Computed values

Q: What does r²SCAN+rVV10 give for Se$_{\mathrm{Br}}$ (site 1 of 2) in rhombohedral Sc$_{7}$CoBr$_{12}$ (R$\bar{3}$, #148) (8.33% Se-doped)?
A: The total magnetization of the cell is 1 μ_B and the max. atomic spin moment m$_{s}$ is 0.271 μ_B.

Q: What does r2SCAN meta-GGA give for Cu$_{\mathrm{Sn}}$ in orthorhombic Sr$_{3}$Sn$_{2}$O$_{7}$ (Cmcm, #63) (site fraction 1/4)?
A: The total magnetization of the cell is 1 μ_B and the max. atomic spin moment m$_{s}$ is 0.520 μ_B.

Q: What does r²SCAN+rVV10 give for v$_{\mathrm{O}}^{0}$ (next to 1 Mn and 2 Pt) in a sheet of MnPt$_{3}$O$_{8}$ (supercell size: 36 atoms) (remark: not the ground state)?
A: The total magnetization of the cell is 9 μ_B and the max. atomic spin moment m$_{s}$ is 2.869 μ_B.

Q: What does r2SCAN meta-GGA give for Ga substituting for Nb in ferroelectric LiNbO3 (R3c) (1 in 8)?
A: The total magnetization of the cell is 2 μ_B and the max. atomic spin moment m$_{s}$ is 0.509 μ_B.

Q: What does B1WC give for a neutral Rb vacancy (8-fold site) in Rb2AsP2 (Fmmm) (50-atom cell) (remark: doubtful)?
A: The total magnetization of the cell is 1 μ_B.

Q: What does r²SCAN+D3(BJ) give for In substituting for Ti in geikielite (MgTiO3) (R-3) (1 in 8)?
A: The total magnetization of the cell is 1 μ_B and the max. atomic spin moment m$_{s}$ is 0.161 μ_B.

Q: What does rev-vdW-DF2 give for Zn substituting for B (site 1 of 3) in AlBN2 (Imm2) (25% Zn) (remark: doubtful)?
A: The total magnetization of the cell is 0.054 μ_B and the max. atomic spin moment m$_{s}$ is 0.020 μ_B.

Task: estimate the vdW-DF-C09 result for Sr substituting for Rb in Rb2RhF6 (P-3m1) (1 in 6).
Answer: total magnetization of the cell 2 μ_B and max. atomic spin moment m$_{s}$ 0.446 μ_B

Q: What does TASK give for v$_{\mathrm{Rb}}^{0}$ (13-fold site) in tetragonal Rb$_{5}$CoTeO$_{2}$ (P4/mmm, #123) (supercell size: 36 atoms)?
A: The total magnetization of the cell is 9 μ_B and the max. atomic spin moment m$_{s}$ is 2.147 μ_B.

Task: estimate the r2SCAN meta-GGA result for Si$_{\mathrm{N}}$ in beta-CuCNS (P6$_{3}$mc, #186) (site fraction 1/8).
Answer: total magnetization of the cell 0.999 μ_B and max. atomic spin moment m$_{s}$ 0.124 μ_B

Q: What does r2SCAN meta-GGA give for In$_{\mathrm{Zn}}$ (site 3 of 4) in trigonal Cd$_{4}$Zn$_{4}$S$_{7}$Se (P3m1, #156) (site fraction 1/12) (remark: doubtful: the moment doesn't fit the electron count, so bands are partly filled on this k-mesh)?
A: The total magnetization of the cell is 0.875 μ_B and the max. atomic spin moment m$_{s}$ is 0.227 μ_B.

Task: estimate the AM05 result for Mn substituting for Pt in B20 PtAl (P213) (3.12% Mn) (remark: doubtful).
Answer: total magnetization of the cell 3.837 μ_B

Q: What does DFT (PBEsol) give for Cu$_{\mathrm{Ca}}$ in sodalite-type tetracalcium trialuminate (site fraction 1/8)?
A: The total magnetization of the cell is 1 μ_B and the max. atomic spin moment m$_{s}$ is 0.631 μ_B.

Task: estimate the mBEEF result for v$_{\mathrm{As}}^{0}$ (site 5 of 5) in monoclinic Ga$_{4}$Al$_{2}$PAs$_{5}$ (Pm, #6) (supercell size: 24 atoms).
Answer: total magnetization of the cell 0.924 μ_B and max. atomic spin moment m$_{s}$ 0.104 μ_B

Task: estimate the r2SCAN meta-GGA result for Cu$_{\mathrm{Cd}}$ (site 2 of 2) in monoclinic CdZnO$_{2}$ (Cm, #8) (25% Cu-doped).
Answer: total magnetization of the cell 1 μ_B and max. atomic spin moment m$_{s}$ 0.644 μ_B

Task: estimate the r²SCAN+rVV10 result for a neutral Mg vacancy in Mg2Ga3AlO8 (C2/m) (28-atom cell).
Answer: total magnetization of the cell 2 μ_B and max. atomic spin moment m$_{s}$ 0.401 μ_B

Q: What does DD-RSH-CAM give for Ta substituting for Te in TeO3 (P6322) (1 in 12)?
A: The total magnetization of the cell is 1 μ_B and the max. atomic spin moment m$_{s}$ is 0.150 μ_B.

Q: What does PBEsol+SOC give for Fe$_{\mathrm{Ge}}$ in monoclinic strontium orthogermanate (P2$_{1}$/c, #14) (site fraction 1/4)?
A: The total magnetization of the cell is 3.996 μ_B, the max. atomic spin moment m$_{s}$ is 2.892 μ_B and the maximum on-site orbital magnetic moment (absolute value) is 0.017 μ_B.

Task: estimate the DFT (PBEsol) result for Mn$_{\mathrm{S}}^{0}$ in rhombohedral BaMnS$_{2}$O$_{8}$ (R$\bar{3}$, #148) (supercell size: 36 atoms) (remark: doubtful: the cell isn't fully relaxed).
Answer: total magnetization of the cell 16 μ_B and max. atomic spin moment m$_{s}$ 4.018 μ_B

Q: What does DFT (PBEsol) give for Bi$_{\mathrm{Se}}$ in tetragonal Ag$_{2}$InBSe$_{4}$ (I$\bar{4}$, #82) (site fraction 1/16)?
A: The total magnetization of the cell is 1 μ_B.

Q: What does DFT (PBEsol) give for Pb substituting for Ga in Fe4Ir2GaGe (P-4m2) (1 in 4) (remark: doubtful)?
A: The total magnetization of the cell is 39.24 μ_B.

Q: What does r2SCAN meta-GGA give for v$_{\mathrm{At}}^{0}$ in cubic potassium astatide (Fm$\bar{3}$m, #225) (supercell size: 32 atoms)?
A: The total magnetization of the cell is 1 μ_B and the max. atomic spin moment m$_{s}$ is 0.025 μ_B.

Q: What does WC give for W$_{\mathrm{Nb}}$ in orthorhombic VNbO$_{4}$ (Pmma, #51) (site fraction 1/4) (remark: doubtful: the moment doesn't fit the electron count, so bands are partly filled on this k-mesh)?
A: The total magnetization of the cell is 7.26 μ_B and the max. atomic spin moment m$_{s}$ is 1.598 μ_B.

Q: What does DFT (PBEsol) give for Fe$_{\mathrm{Ga}}$ in rock-salt gallium nitride (site fraction 1/27) (remark: doubtful)?
A: The total magnetization of the cell is 1.364 μ_B and the max. atomic spin moment m$_{s}$ is 1.186 μ_B.